Calculated properties

crystal; space group; method; states at the Fermi level [per eV per atom]
PdCuAuZn; F4̄3m, #216; DFT (r2SCAN); 0.33
LiCa₄Ag₃; Pmm2, #25; DFT (r2SCAN); 0.60
Ni₃Al; P6₃/mmc, #194; DFT (r2SCAN); 0.69
TaCo₃B₂; P6/mmm, #191; DFT (r2SCAN); 0.45
Sr₂Ni₂Cu₁₅; R3̄m, #166; DFT (r2SCAN); 0.39
NbCoPt₂; Pmmn, #59; DFT (r2SCAN); 0.44
Sr₃CaGa; P4₂/mnm, #136; DFT (r2SCAN); 0.81
Sc₄PTe₂S; P2/m, #10; DFT (r2SCAN); 0.45
Sc₆As₂TeS₃; C2/m, #12; DFT (r2SCAN); 0.39
TiCo₄Si₂; P4₂/mnm, #136; DFT (r2SCAN); 0.72
MgZrNiPt; F4̄3m, #216; DFT (r2SCAN); 0.45
Sr₂Pd₅Cu₅; Pmmm, #47; DFT (r2SCAN); 0.30
La₃ScNi₈; R3m, #160; DFT (r2SCAN); 0.51
Y₆P₅S; C2/m, #12; DFT (r2SCAN); 0.16
Ni₄Pd₄Cu₅; I4/m, #87; DFT (r2SCAN); 0.70
Y₄ZnSe₂S; P2/m, #10; DFT (r2SCAN); 0.33